Ta2AlC MAX phase [P63/mmc], at 10 GPa / r2SCAN / volume 13.6 Å³ per atom
rhombohedral FeMn₃Ni₃ [R3m], +1.6% uniaxial strain along [0001] / PBEsol / volume 10.4 Å³ per atom
triclinic C₂₄H₁₅NF₆O₈S₈ [P1̄] / r2SCAN+D3(BJ) (remark: doubtful: the cell isn't fully relaxed) / volume 10.4 Å³ per atom
orthorhombic CaCu₂O₃ [Pmmn], -3% uniaxial strain along [100] / HISS / volume 12.0 Å³ per atom
orthorhombic Mg₄SeSTe₂ [Aem2] / r2SCAN / volume 28.6 Å³ per atom
orthorhombic WRu₆Si₅ [Cmmm] / r2SCAN+SOC / volume 12.9 Å³ per atom
rhombohedral Pb₂Y₂ZnW₂O₁₂ [R3̄], +1% biaxial strain in the (0001) plane / r2SCAN / volume 12.8 Å³ per atom
SrLaAgZn [Pm] / r2SCAN / volume 29.6 Å³ per atom